{"formula": "O-site F dopant in low-density a-InGaZnO4 (5.53 g/cc)", "case": "O position with an original first shell of Ga at 1.86 Å, Zn at 1.96 Å and In at 2.11 Å, E_C − E_F = 0, w.r.t. ½F2 and ½O2", "xc": "HISS", "remark": "a learned potential made the glass; not checked against measurements; one site in one model; includes a lasting rearrangement of the glass", "energy of formation for charge state -1 [eV]": -0.29}
{"formula": "fluorine interstitial defect in amorphous In-Ga-Zn oxide of metal composition In:Ga:Zn = 1:3:2", "case": "site where it relaxes to a fluoride ion in the -1 charge state, d(F–Zn) = 1.97, 2.03, 2.15 Å, E_F = E_C, μ_F = ½E(F2)", "xc": "r2SCAN", "remark": "a learned potential made the glass; not checked against measurements; one site in one model", "energy of formation for charge state -1 [eV]": -3.17}
{"formula": "CCHC(C)O adsorbed on Ru(10-11)", "xc": "rev-vdW-DF2", "remark": "this method missed its lab check", "ΔE_f (vs. CH4(g), H2O(g), H2(g)) [eV]": 3.90}
{"formula": "RhH(PF3)3 adsorbed on the Rh (111) facet", "xc": "RPBE//rev-vdW-DF2", "remark": "the same calculation in rev-vdW-DF2 missed its lab check", "formation energy relative to Rh(s), HF(g), PH3(g) and H2(g) [eV]": -4.96}